Computed values

Calculations on O-deficient Y-doped monoclinic HfO2 (P21/c), 6.25% of cations replaced by Y, 1.56% of O sites vacant to balance the dopant and 3.12% more vacant and uncompensated (fully relaxed, single Hf30Y2O61 SQS) with r2SCAN+rVV10 (remark: not checked against measurements) yield a mean static permittivity (at fixed strain) of 17.6, a mean optical permittivity of 4.93, a lowest principal static permittivity (at fixed strain) of 14.8, a middle principal static permittivity (at fixed strain) of 18.3 and a highest principal static permittivity (at fixed strain) of 19.5.
Calculations on the aqueous cleavage of the Si-O bond of Si(CH3)2F-OSiH3 (a cluster model of a low-k organosilicate) by F⁻ (3 further explicit waters, etchant at 1 mol/L, associative path) with ωB97M-V/SMD//B3LYP-D4 (remark: this method missed its lab check) yield a gas-phase electronic part of the Gibbs energy barrier at 25 °C of -53.1 kJ/mol, a continuum solvation part of the Gibbs energy barrier at 25 °C of 59.7 kJ/mol, a zero-point part of the Gibbs energy barrier at 25 °C of 8.3 kJ/mol, a thermal enthalpy part of the Gibbs energy barrier at 25 °C of -2.9 kJ/mol and an entropic (-TΔS) part of the Gibbs energy barrier at 25 °C of 60.0 kJ/mol.
Calculations on atomic Br adsorbed on hydroxylated anatase TiO2(001), with 4.7 terminal OH per nm² (coverage 0.78 per nm²) with ωB97M-V//r2SCAN+rVV10 (remark: not checked against measurements; the real surface's reconstruction is left out) yield an adsorption energy (negative if bound) of -0.30 eV and an adsorption energy (against half a free Br2 molecule) of 0.72 eV.
With PBEsol ΔSCF on HSE06 geometries, we obtain for a Zn atom (bonded to 4 O at 1.90 to 2.16 Å and 1 Zn at 2.69 Å; 4.4 Å from the defect's centre; 4.4 Å into the amorphous InGaZn4O7 from the interface) at C on O's site with added H (charge +4; spin moment 1 μB; 1.6 Å into the amorphous InGaZn4O7 from the interface) in a stack of amorphous Al2O3 on amorphous InGaZn4O7 (remark: atoms' shifts narrowly missed their lab check; one small model of the interface; includes a wider rearrangement of the stack; a lower structure may be missing) an initial-state part of the Zn 2p shift (relative to the same atom without the defect) of 1.22 eV and a final-state (screening) part of the Zn 2p shift (relative to the same atom without the defect) of -0.14 eV.
With B3LYP-D4/C-PCM, we obtain for the sixth transition state in the aqueous cleavage of the Si-O bond of Si(NH2)2(OH)-OSiH3 (a cluster model of silicon oxynitride) by HF with H3O⁺ (3 further explicit waters, etchant at 1 mol/L, its parts already together, associative path; at this point: Si-O breaks) a Si-O distance (bond to the leaving group) of 2.794 Å and a magnitude of the imaginary frequency of 72 cm-1.
Calculations on the reaction IMe → C5H7N2* + H* (by C-H scission; IMe = 1,3-dimethylimidazol-2-ylidene) on bare Cu(111) (0.88 nm² cell) with optB88-vdW//r2SCAN+rVV10 (remark: r2SCAN+rVV10 missed its lab check on barriers) yield an activation barrier (from the adsorbed state) of 1.27 eV and a transition-state energy (relative to the separated reactants) of -0.27 eV.
With HSE06, we obtain for oxygen vacancy in amorphous Ga–Zn–O (Ga:Zn = 1:5) (150-atom model no. 1) (remark: a learned potential made the glass; not checked against measurements) a long-range migration barrier from the deepest site (charge +2) of 1.42 eV.
With r2SCAN+rVV10, we obtain for the reaction Si-H* + SiMe3(NMe2) → Si-NMe2* + SiHMe3 (SiMe3(NMe2) = (dimethylamino)trimethylsilane) on (0001) surface of β-Si3N4 bearing 6.0 Si-H bonds and 6.0 NH groups per square nanometer (simulation cell cross-section 1.50 nm²) a length of the new Si-N bond in the product of 1.72 Å.
With transition-state theory on optB88-vdW//r2SCAN+rVV10, we obtain for MoO2Cl2 adsorbed on a full inhibitor layer of (dimethylamino)trimethylsilane (bound by SiMe3(NMe2) + H* → SiC3H9* + C2H7N; 3.0 per nm²) on hydroxylated monoclinic ZrO2 (-111) surface with a bridging OH density of 4.5 nm⁻² (supercell area 1.33 nm², p_gas = 10 Pa) (remark: not checked against measurements; with estimated vibrations) a log10 of the equilibrium fractional coverage by the intact molecule, ignoring reactions (400 °C) of -10.5.
With r2SCAN, we obtain for an In atom (with a share of the trapped electrons; neighbours O at 2.08, 2.15, 2.16, 2.23 and 2.30 Å; nearest metal In at 2.72 Å; 5.31 Å from the defect) at interstitial H (charge -1; as a hydroxyl; nearest metals Ga at 2.4 Å, In at 2.5 Å, In at 2.8 Å, Ga at 2.9 Å and Ga at 3.0 Å) in amorphous In-Ga-O with In:Ga = 1:2 (remark: such values missed their lab check, which had only other elements; a learned potential made the glass; it may ionize in a larger cell; metals trap two of the electrons, and in HSE06 such forms are almost never as stable as charge +1) a quadrupole coupling C_Q of ¹¹⁵In of 211 MHz and a field-gradient asymmetry η of 0.10.
Calculations on a C atom (in a molecule with no bond to the surface; bonded to 3 H and C) of intact adsorbed acetic acid on hydroxylated α-cristobalite SiO2(101) (single silanols, 4.9 OH/nm²) (at a coverage of 0.61/nm²) with r2SCAN ΔSCF on r2SCAN+rVV10 geometries (remark: not checked against measurements) yield a core-level C 1s binding-energy shift (relative to C bonded to 3 H and C in gaseous AcOH) of -0.12 eV, an initial-state part of the C 1s shift (relative to C bonded to 3 H and C in gaseous AcOH) of 0.55 eV and a final-state (screening) part of the C 1s shift (relative to C bonded to 3 H and C in gaseous AcOH) of -0.67 eV.
With r2SCAN+rVV10, we obtain for one CO molecule in hydrogenated amorphous silicon carbide (SiC:H) with 42% H (modelled as Si40C44H60) (at one cell's bottleneck, centred 1.62 Å from the nearest atom of the undisturbed glass, closest contact O to H 2.02 Å, at the transition state) (remark: the glass is a bond-switching model; for the intact gas, which may also react with the glass) a Bader charge of the molecule of -0.10 e, a bond length in the molecule of 1.143 Å, a largest displacement of an atom of the glass of 1.02 Å and a strain energy of the glass of 0.43 eV.
Calculations on the C_Si–H complex near the interface between SiO2 and the polar faces of 4H-SiC (3.2 Å inside 4H-SiC from interface 1, SiO2/4H-SiC on the (0001) Si face) with r2SCAN (remark: one site in one model; not checked against measurements) yield a binding energy (positive if bound) relative to a free H atom (charge -1 before and after) of 3.25 eV and a binding energy (positive if bound) relative to a free H atom (Fermi level at the CBM of 4H-SiC) of 3.08 eV.
With binary-encounter-Bethe (BEB) theory on Hartree-Fock orbitals with an ωB97M-V threshold, we obtain for gaseous RuF3(NH2) (name: amidotrifluororuthenium) (remark: not checked against measurements; its ionization threshold is unsure; Hartree-Fock's electronic state may differ from DFT's; a ground state's spin is unsure) a total electron-impact ionization cross section at 12 eV of 0.0548 Å², a total electron-impact ionization cross section at 15 eV of 0.218 Å², a total electron-impact ionization cross section at 20 eV of 1.39 Å², a total electron-impact ionization cross section at 30 eV of 4.22 Å², a total electron-impact ionization cross section at 50 eV of 7.24 Å² and a total electron-impact ionization cross section at 70 eV of 8.49 Å².
With transition-state theory on ωB97M-V//r2SCAN+rVV10, we obtain for (dimethylamino)trimethylsilane adsorbed on Ge(100)-(2×1) with H-Ge-Ge-H surface dimers (one H per dimer atom) (simulation cell cross-section 1.28 nm²) (remark: not checked against measurements) a log10 of the rate constant of molecular desorption in s⁻¹ (150 °C) of 11.8 and a log10 of the rate constant of molecular desorption in s⁻¹ (250 °C) of 12.8.
With r2SCAN, we obtain for Br on O's site in α-Al2O3 in R-3c (charge +1) a distance from Br to Al (the 2 nearest Al) of 2.18 Å, a stretching force constant between Br and Al (the 2 nearest Al) of 14.3 eV/Å², a distance from Br to Al (the 3rd to 4th nearest Al) of 2.30 Å and a stretching force constant between Br and Al (the 3rd to 4th nearest Al) of 8.5 eV/Å².
Calculations on the reaction of adsorbed Si2H6 with adsorbed F to give adsorbed SiH3SiH2 and adsorbed HF on Mo(110) pre-covered with 10.7 F atoms per nm² (cell cross-section 1.12 nm^2) with r2SCAN+rVV10//rev-vdW-DF2 (remark: the same calculation in rev-vdW-DF2 missed its lab check on clean surfaces' barriers; an adsorbed state may be short-lived; the layer rearranges into a higher form than its reference, and a lower one may exist; the layer has a lower arrangement that the search missed) yield a reverse activation barrier from the separately adsorbed products of 1.77 eV.
With r2SCAN, we obtain for F_O in amorphous In-Ga-Zn-O (In:Ga:Zn = 4:2:3) (on a fourfold O site with Ga (1.89, 1.92 Å) and In (2.29, 2.30 Å) neighbors in the pristine host, Fermi energy at the conduction band edge, with respect to ½F2 and ½O2) (remark: a learned potential made the glass; not checked against measurements; one site in one model; in a larger cell the conduction band may take its electrons) a formation energy (charge -1) of 1.41 eV.
With r2SCAN on PBEsol geometries, we obtain for randomly located nitrogen interstitial defects (N_i) in cubic W in Im-3m, #229 (c = 12.0/100 per lattice site) a density of states at the Fermi level of 0.50 states/(eV atom).
With B2GP-PLYP-D3(BJ)//ωB97X-D3(BJ), we obtain for gaseous NO⁻ (triplet, anion of: nitric oxide) (remark: the singlet is spin-contaminated, so the true gap is probably about twice this) an electronic energy of the singlet relative to the triplet of 0.39 eV.
Calculations on gaseous Zn(GeH3)Cl (name: chloro(germyl)zinc) with ωB97M-V//ωB97X-D3(BJ) (remark: not checked against measurements) yield a vertical ionization energy of 10.40 eV, an adiabatic ionization energy of 9.74 eV, an adiabatic electron affinity of 0.69 eV and an anion vertical detachment energy of 1.69 eV.
With r2SCAN+rVV10, we obtain for nickel-doped HfO2, monoclinic P21/c polymorph, 6.25% cation-site substitution, 3.12% of O sites vacant as compensation (fully relaxed, single Hf30Ni2O62 SQS) (remark: not checked against measurements) a Hill bulk modulus of 199 GPa and a Hill shear modulus of 96 GPa.
With HSE06, we obtain for V_WV_Se vacancy complex on adjacent sites in freestanding monolayer 2H-WSe2 (remark: not checked against measurements) a formation energy when neutral (from bcc W and solid Se) of 6.85 eV, a formation energy when neutral (W-rich) of 5.87 eV and a formation energy when neutral (Se-rich) of 4.90 eV.
With LDA, we obtain for polar orthorhombic (Pca21) Hf0.5Zr0.5O2 with Y on 12.5% of the cation sites and Ta on 12.5% of the cation sites (stress-free, one quasi-random Hf12Zr12Y4Ta4O64 cell, single domain, axis 1 the long one and 3 along the polarization as counted from fluorite) (remark: not checked against measurements) an elastic constant C44 of 88 GPa, an elastic constant C55 of 91 GPa and an elastic constant C66 of 131 GPa.